DFT results

When TlCrPa₂O₈ (space group Cmmm, #65) is calculated with HSE06, the calculated Eg^dir is 3.06 eV and the calculated band gap with SOC is 3.03 eV. We ran HSE06 on YBO₃ (space group P1̄, #2) and found that its calculated Eg^dir is 7.30 eV and its calculated band gap with SOC is 7.20 eV. We ran HSE06 on Fr₂KAt₃ (space group P3̄m1, #164) and found that its calculated Eg^dir is 3.75 eV, its calculated band gap with SOC is 2.84 eV and its calculated lowest direct energy gap with spin–orbit effects is 2.84 eV. We ran HSE06 on ZnIn₂GeO₆ (space group R3, #146) and found that its calculated Eg^dir is 3.35 eV and its calculated band gap with SOC is 3.23 eV.